Ag2MnPuO6 (R-3) was studied in DFT (r2SCAN), where its effective density of valence states at 300 K equals 4.5e+20 per cm³, its distance to the next valence band of its spin equals 0.11 eV and its distance to the valence top of the other spin equals 0.39 eV.

Within DFT (r2SCAN), Eu6UO12 (R-3) is found to have an effective density of valence states at 300 K of 7e+20 per cm³, a distance to the next valence band of its spin of 0.00 eV and a distance to the valence top of the other spin of 1.15 eV.

Within r2SCAN+U, Li4MnWO6 (C2) is found to have an effective density of valence states at 300 K of 6.7e+20 per cm³, a distance to the next valence band of its spin of 0.05 eV and a distance to the valence top of the other spin of 2.06 eV.

K3Sc3NpTe8 (R-3m) was studied in r2SCAN+rVV10, where its effective density of valence states at 300 K equals 2.4e+19 per cm³, its distance to the next valence band of its spin equals 0.00 eV and its distance to the valence top of the other spin equals 0.23 eV.

K2Y2PuS6 (C2/m) was studied in r2SCAN+rVV10, where its effective density of valence states at 300 K equals 3.5e+19 per cm³, its distance to the next valence band of its spin equals 0.38 eV and its distance to the valence top of the other spin equals 0.63 eV.

Within DFT (r2SCAN), LaAu2(SO4)4 (C2/m) is found to have an effective density of valence states at 300 K of 1.8e+20 per cm³, a distance to the next valence band of its spin of 1.39 eV and a distance to the valence top of the other spin of 1.43 eV.

NaGdHgF6 (P3) was studied in DFT (r2SCAN), where its effective density of valence states at 300 K equals 6.6e+20 per cm³, its distance to the next valence band of its spin equals 0.00 eV and its distance to the valence top of the other spin equals 0.03 eV.

Gd2Si2O7 (P21/c) was studied in DFT (r2SCAN), where its effective density of valence states at 300 K equals 2.1e+20 per cm³, its distance to the next valence band of its spin equals 0.00 eV and its distance to the valence top of the other spin equals 0.02 eV.